{"compound": "Rb4ZnO3", "space_group": "P-1, no. 2", "method": "r2SCAN+rVV10 with independent particles and HSE06's gap, at long wavelengths", "zero-frequency birefringence at the independent-particle level": 0.061, "static refractive index in the independent-particle approximation": 1.75}
{"compound": "Cs2CdTiSe4", "space_group": "Imm2, no. 44", "method": "r2SCAN with independent particles and HSE06's gap, at long wavelengths", "zero-frequency birefringence at the independent-particle level": 0.103, "static refractive index in the independent-particle approximation": 2.11}
{"compound": "Ba2OI2", "space_group": "Ibam, no. 72", "method": "r2SCAN+rVV10 with independent particles and HSE06's gap, at long wavelengths", "zero-frequency birefringence at the independent-particle level": 0.020, "static refractive index in the independent-particle approximation": 1.93}
{"compound": "B2S3", "space_group": "P6_3/m, no. 176", "method": "r2SCAN+rVV10 with independent particles and HSE06's gap, at long wavelengths", "zero-frequency birefringence at the independent-particle level": 0.623, "static refractive index in the independent-particle approximation": 2.19}